Compound  Symmetry  Case  Functional  Remark  E_vac − EF [eV]
Al12Si (001) surface  Im-3, No. 204  3.8 Å film  HISS  -  3.91
Ti6C5 (110) surface  C2/m, No. 12  8.7 Å film  DFT (PBEsol)  -  2.78
SrAu5Zn (100) surface  I-4m2, No. 119  7.1 Å film  DFT (PBEsol)  -  4.55
NiAu2Sb6 (11-20) surface  P-31m, No. 162  13.6 Å film  DFT (PBEsol)  -  4.63
MgZrAg (100) surface  P4/nmm, No. 129  11.5 Å film  rMS-RPBEl  -  3.30
Ta2Mo3S10  -  neutral S-on-Mo antisite (site 3 of 3) in a sheet, 30-atom cell  r2SCAN+D3(BJ)-ATM  -  5.86
Ag4Si (110) surface  P-421c, No. 114  7.7 Å film  HSEsol  -  4.41
Mg3Au2In (110) surface  Pmc21, No. 26  11.9 Å film  DFT (PBEsol)  -  3.93
YGeBi (001) surface  Cmcm, No. 63  12.4 Å film  vdW-DF3-opt2  -  3.99
Ti2NbAl3  P-3m1  (11-20) surface, 9.0 Å film  optB88-vdW  -  4.20
ZrCoGe  Pnma  (010) surface, 7.8 Å film  hybrid DFT (HSE06)  -  4.25
CaLa4Zn5 (101) surface  P4/mmm, No. 123  10.8 Å film  BLYP  -  1.88
MgWRh2 (110) surface  P4/mmm, No. 123  8.1 Å film  DFT (PBEsol)  -  4.60
Cu3Sn2Bi  P63/mmc  (10-10) surface, 7.3 Å film  hybrid DFT (HSE06)  doubtful  4.37
TiNbCAs (11-20) surface  P-6m2, No. 187  6.5 Å film  DFT (PBEsol)  -  4.15
PtTeSe4  C2/m, No. 12  2D sheet, 3 layers  DFT-LDA  doubtful  5.29